Task: estimate the PBE-D3 result for SiO$_{2}$ of TON topology incorporating 3 CF$_{2}$ bridging units.
Answer: bulk modulus K 26.6 GPa, static dielectric constant 3.79 and magnitude of the H$_{2}$O adsorption energy 35.4 kJ mol⁻¹

Task: estimate the PBE-D4 result for SiGeO$_{4}$ of ATO topology with 10 –CF$_{2}$– bridging units.
Answer: bulk modulus K 40.2 GPa, static dielectric constant 4.41 and density 2.70 g cm⁻³